First-principles data

[DFT (r2SCAN)] Rh5Al3 (Cmmm): ΔH_f = -0.80 eV atom⁻¹
[vdW-DF3-opt1] MgCd3SSe3 (P3m1), -1.5% biaxial strain in the (0001) plane: hole effective mass (harmonic mean over directions) = 0.264 m_e
[hybrid DFT (HSE06)] BiScO3 (Pcca): density ρ = 6.526 g/cm^3, mean distance to the closest neighbouring atom = 2.035 Å, lattice parameter a = 5.479 Å, b-axis length = 5.459 Å, cell length c = 10.28 Å, average nearest-neighbor distance at the 4-coordinate Sc site = 2.003 Å
[rSCAN] SrO2 (I4/mmm): calculated smallest valence-to-conduction band gap at the same k-point = 3.423 eV
[DFT (PBEsol)] Cs2Zn3Cd5P2As4 (Fmm2): average volume per atom = 24.6 Å3/atom
[r2SCAN-L] Y2Sc2O (P4/mmm), at 2 GPa: average volume per atom = 21.1 Å3/atom
[DFT (PBEsol)] Rb2AgCl (Cmcm): average volume per atom = 37.4 Å3/atom
[DFT (LDA)] Cl (Pbca), at 2 GPa: CBM effective mass = 0.83 m_e
[rMS-RPBEl] TaAlGe (Cmcm), on the lattice of HfAlGe: density of states within about 0.2 eV of the Fermi energy = 0.320 states/eV per atom
[DFT (r2SCAN)] PdAu2 (C2/m), -3.6% uniaxial strain along [010], other dimensions held: density of states within about 0.2 eV of the Fermi energy = 0.317 states/eV per atom, uniaxial stress (tension positive) = -7.812 GPa
[DFT (LDA)] VS (Pnma): density of states within about 0.2 eV of the Fermi energy = 0.953 states/eV per atom
[DFT (PBEsol)] Pb2MgZnSe4 (Pm): CBM effective mass = 0.51 m_e
[DFT (r2SCAN)] Co4NiPt4Cu (Cm), at 4.5 GPa: magnetic moment = 0.99 μB per atom
[GFN1-xTB (tight binding)] ordered MoS0.5Se1.5 (P3m1), -3% biaxial strain in the (0001) plane (remark: doubtful: it relaxed to a cell whose proportions differ from the given one's by over 8%): lowest zone-centre optic mode frequency (negative when imaginary) = 20.11 cm-1
[DFT (r2SCAN)] Y6Cu6InGe2 (C2/m), at 10 GPa: lattice parameter a = 7.958 Å, b-axis length = 13.05 Å, cell length c = 5.320 Å, density ρ = 7.139 g/cm^3, mean distance to the closest neighbouring atom = 2.611 Å, shortest Ge–X distance (X in the first shell) = 2.594 Å
[DFT (PBEsol)] ordered Mg3In0.5Al0.5 (P4/mmm): ΔH_f = -0.05 eV atom⁻¹